First-principles data

Compound	Space group	System	Theory	Remark	Result
Nb2SSe3	P-6m2	+0.5% biaxial strain in the (0001) plane	PBE+D3(BJ)	-	E_strain 0.664 meV atom⁻¹; average in-plane stress (σxx + σyy)/2 (tensile > 0) 0.977 GPa
alumotantite (aluminum orthotantalate)	-	ε_biax = -2% in the (100) plane	PET-OMat-S (machine-learned potential)	-	E_strain 10.33 meV atom⁻¹; average in-plane stress (σxx + σyy)/2 (tensile > 0) -8.342 GPa
ZnS	P3m1	-1% biaxial strain in the (0001) plane	PET-OMAD-S+D3(BJ) (machine-learned potential)	-	E_strain 1.908 meV atom⁻¹; average in-plane stress (σxx + σyy)/2 (tensile > 0) -1.658 GPa
ordered Zn0.5Cd0.5Te	P-4m2, No. 115	ε_biax = +3.6% in the (001) plane	bond-order (force field)	-	E_strain 13.59 meV atom⁻¹; average in-plane stress (σxx + σyy)/2 (tensile > 0) 1.934 GPa
Ba2Al4AsP3	P21	-1.5% uniaxial strain along [100]	PET-OMat-S (machine-learned potential)	-	E_strain 1.129 meV atom⁻¹; uniaxial normal stress (compression negative) -0.934 GPa
In2ScAlN4	R3m	-0.5% biaxial strain in the (0001) plane	GGA-PBEsol	-	E_strain 0.895 meV atom⁻¹; average in-plane stress (σxx + σyy)/2 (tensile > 0) -2.360 GPa
lead ferrotantalate	P4/mmm, No. 123	+3.6% [110]/[001] shear strain	MACE-MPA-0 (machine-learned potential)	not the ground state	E_strain 1.773 meV atom⁻¹; tangential stress 2.165 GPa
YSc2InN4	I-4m2	+1.5% biaxial strain in the (001) plane	PET-OMAD-S+D3(BJ) (machine-learned potential)	-	E_strain 6.232 meV atom⁻¹; average in-plane stress (σxx + σyy)/2 (tensile > 0) 5.350 GPa
CsRbSiBrI5	Imm2, No. 44	ε_biax = +0.8% in the (001) plane	r2SCAN meta-GGA	-	E_strain 0.199 meV atom⁻¹; average in-plane stress (σxx + σyy)/2 (tensile > 0) 0.111 GPa
MgZnSn2O6	R3, No. 146	+2.4% equibiaxial strain in (0001), other strain components zero	GGA-PBEsol	-	E_strain 15.38 meV atom⁻¹; average in-plane stress (σxx + σyy)/2 (tensile > 0) 9.052 GPa
monoclinic potassium hexabromostannate(IV)	-	ε_biax = -1.5% in the (001) plane	r2SCAN meta-GGA	-	E_strain 0.696 meV atom⁻¹; average in-plane stress (σxx + σyy)/2 (tensile > 0) -0.194 GPa
TaNbMo2Se8	-	sheet, +0.75% uniaxial strain in its plane, at right angles to a shortest lattice vector	SevenNet-l3i5 (machine-learned potential)	-	E_strain 0.381 meV atom⁻¹; uniaxial stress (tension positive) 0.483 N/m